- Sr$_5$YIn$_6$ [Immm]: r2SCAN meta-GGA width of the hyperbolic region 0.00 eV, absorptive part ε$_2$ of the interband dielectric function averaged from 800 to 2500 nm 33
- CoPd$_2$Pt [P4mm]: r2SCAN meta-GGA width of the hyperbolic region 0.00 eV, absorptive part ε$_2$ of the interband dielectric function averaged from 800 to 2500 nm 50
- Pd$_2$AuGe$_4$ [R$\bar{3}$m]: r2SCAN meta-GGA width of the hyperbolic region 0.00 eV, absorptive part ε$_2$ of the interband dielectric function averaged from 800 to 2500 nm 39
- Sc4NS3 [Cmmm]: r2SCAN meta-GGA width of the hyperbolic region 0.00 eV, absorptive part ε$_2$ of the interband dielectric function averaged from 800 to 2500 nm 26
- CaY$_3$Pd$_4$ [P4/mmm]: r2SCAN meta-GGA width of the hyperbolic region 0.00 eV, absorptive part ε$_2$ of the interband dielectric function averaged from 800 to 2500 nm 12
- ordered SrCu$_2$Ge$_{0.5}$Si$_{1.5}$ [P$\bar{4}$m2]: r2SCAN meta-GGA width of the hyperbolic region 0.00 eV, absorptive part ε$_2$ of the interband dielectric function averaged from 800 to 2500 nm 23
- Sc$_3$IrCu$_2$ [P$\bar{3}$m1]: r2SCAN meta-GGA width of the hyperbolic region 0.00 eV, absorptive part ε$_2$ of the interband dielectric function averaged from 800 to 2500 nm 28
- Y2Au2Ga3 [C2/m]: r2SCAN meta-GGA width of the hyperbolic region 0.00 eV, absorptive part ε$_2$ of the interband dielectric function averaged from 800 to 2500 nm 43
- AuSb [Cmcm]: r2SCAN+rVV10 width of the hyperbolic region 0.00 eV, absorptive part ε$_2$ of the interband dielectric function averaged from 800 to 2500 nm 37
- Ca$_8$PdSn$_2$ [C2/m]: r2SCAN meta-GGA width of the hyperbolic region 0.00 eV, absorptive part ε$_2$ of the interband dielectric function averaged from 800 to 2500 nm 26
- Sc$_6$C$_2$O$_3$N [C2/m]: r2SCAN meta-GGA width of the hyperbolic region 0.00 eV, absorptive part ε$_2$ of the interband dielectric function averaged from 800 to 2500 nm 0.18
- Ti$_2$NbAu [P4/mmm]: r2SCAN meta-GGA width of the hyperbolic region 0.00 eV, absorptive part ε$_2$ of the interband dielectric function averaged from 800 to 2500 nm 41